Computed values

sodium nickel oxide (NaNiO) (space group I4/mmm, tetragonal) / DFT-r2SCAN (remark: the magnetic order is undecided) / net spin moment: 0.33 μ_B/atom
CsLiPt intermetallic (space group P63/mmc, hexagonal) / DFT-PBE / net spin moment: 0.00 μ_B/atom
BiBrCl2 (space group Pnma, orthorhombic) / r2SCAN+D4 / net spin moment: 0.00 μ_B/atom
ThOF2 (space group P63/mmc, hexagonal) / r2SCAN+rVV10 / net spin moment: 0.00 μ_B/atom